First-principles data

crystal & space group & case & method & remark & result & observed \\
\hline
rhombohedral MoS$_2$ & - & freestanding sheet, 1 layer & LDA & - & E$_{vac}$ − E$_{CBM}$ 4.21 eV & MoS2 (P63/mmc): electron affinity 4 eV \\
monoclinic AlBN$_2$(010) surface & Cm & 5.4 Å film & LDA & - & ionisation energy 5.35 eV & - \\
orthorhombic CSi$_7$ & Amm2 & Si$_\text{C}^{0}$ center, 32-atom cell, C-rich & LDA & doubtful: it includes the strain energy of another functional's geometry & E$_{form}$ -2.70 eV & - \\
cubic ordered Zn$_{0.25}$Cd$_{0.75}$O & P$\bar{4}$3m & - & PBE & - & G$_{Hill}$ 21.86 GPa; isotropic Young's modulus in the Voigt–Reuss–Hill (VRH) scheme 61.13 GPa; enthalpy of mixing ΔH$_{mix}$ from the F$\bar{4}$3m end members CdO and ZnO 13.21 meV atom⁻¹; ν$_H$ 0.399; polycrystalline longitudinal sound velocity 4.585 km/s; shear sound speed (polycrystalline) 1.883 km/s & - \\